Simulation summary

Formula & System & Functional & Remark & Result \\
\hline
rutile-structured TiO$_{2}$ with Ti-site Ge substitution (1 in 8 f.u.) & pseudomorphic (110) film on MoO$_{2}$, Cm symmetry, referred to the ideal rutile axes with a ≤ b & DFT-PBEsol & not checked against measurements; for one orientation of the dopants; the cell is polar, so this may be a frozen ferroelectric's response; undoped rutile TiO2 comes out much too soft; includes local shifts around the defects & polarization estimated from nominal ionic charges 1.3 μC/cm² \\
clean Ru(0001) slab versus a β-Si$_{3}$N$_{4}$(0001) slab with mixed termination (6.0 OH + 6.0 NH per nm²) & initial uptake of tricarbonyl(trimethylenemethane)ruthenium after the inhibitor (dimethylamino)trimethylsilane (100 Pa; a layer with a one-molecule gap in each cell wherever it stays), precursor pressure of 10 Pa & transition-state theory on rev-vdW-DF2//r2SCAN+rVV10 (no better than guessing on published processes) & this method missed its lab check on sticking probabilities; first steps on ideal surfaces, not a film's selectivity; the slab has a lower form; this approach missed its lab check on selectivity; uptake on Ru(0001) may be too high; uptake on hydroxylated Si3N4 is rough & log10 of the uptake rate ratio, Ru(0001) versus hydroxyl-terminated Si$_{3}$N$_{4}$, 150 °C 14.8 \\